Computed values

compound, system, functional, remark, result
"Se-doped BP (F-43m, 3.12% of P sites substituted, 1.3×10²¹ cm⁻³)", "without spin-orbit coupling, periodic arrangement of neutral dopant atoms, undoped bulk r2SCAN cell dimensions", r²SCAN, not checked against measurements, "dopant scattering potential for electrons (rms matrix element times cell volume, between states 0.69 Å⁻¹ apart and 0.04 eV from the band edge) 6 eV Å³"
anatase TiO₂ (I41/amd) with Cl/(Cl+O) = 3.12% (1.8×10²¹ cm⁻³), "periodic array of neutral dopants, undoped r2SCAN lattice, site symmetry m, no SOC", TASK on r2SCAN geometries, not checked against measurements, "dopant scattering potential for electrons (rms matrix element times cell volume, between states 0.66 Å⁻¹ apart and 0.12 eV from the band edge) 28 eV Å³"